DFT results

When the second transition state in the aqueous cleavage of the Si-B bond of Si(OH)3-BH3⁻ (a cluster model of boron-doped silicon) by OH⁻ (3 further explicit waters, etchant at 1 mol/L, dissociative path; at this point: Si-O forms) is calculated with ωB97M-V/SMD//B3LYP-D4 (remark: continuum solvation is poor at so high a charge), the Wiberg bond index (WBI) for the Si-B bond to the departing group is 0.10, the intrinsic atomic orbital partial charge on the central silicon atom is 1.79 e, the partial charge on the leaving boron from intrinsic atomic orbital analysis is -0.43 e and the Wiberg index for the partially formed Si-O bond is 0.15.
We ran r2SCAN on Pca2₁ ZrO2 with 6.25% In on cation sites, compensated by vacancies on 1.56% of O sites (no applied stress, random alloy modelled by one Zr30In2O63 SQS, single-domain, axis convention: 1 the longest axis, 3 parallel to P on the fluorite-referenced branch) (remark: not checked against measurements) and found that its stiffness coefficient C44 is 80 GPa, its stiffness coefficient C55 is 74 GPa and its stiffness coefficient C66 is 107 GPa.